Computed values

Compound & Symmetry & Case & Functional & Remark & Spin-up minus spin-down electron count in the atom's Voronoi cell [electrons] \\
\hline
monoclinic hafnium oxide & #14 & pair made of a F atom occupying an O lattice site and a Nb atom occupying a Hf lattice site, charge -1, spin 1/2, on the O site with 3 Hf at a mean 2.08 Å, about C1 symmetry, nucleus: Nb with 6 O at 2.10 to 2.28 Å and 1 F at 2.24 Å, part of the defect and with the most spin & PBEsol on HSE06 geometries & this charge is never the stable one & 0.789 \\
silicon & - & substitutional S atom, charge +1, spin 1/2, about Td symmetry, nucleus: Si with 4 Si at 2.35 to 2.36 Å, 4.5 Å from the atom with the most spin, mean of 6 alike & hybrid DFT (HSE06) & - & 0.000 \\
4H-silicon carbide & #186 & pair made of a Sc atom occupying a Si lattice site and F in an interstitial position, 4H polytype, charge +1, spin 1/2, on the quasi-cubic site of Si, about Cs symmetry, nucleus: F with 1 C at 1.45 Å and 1 Sc at 1.88 Å, part of the defect, 2.48 Å from the atom with the most spin & r²SCAN on HSE06 geometries & - & 0.018 \\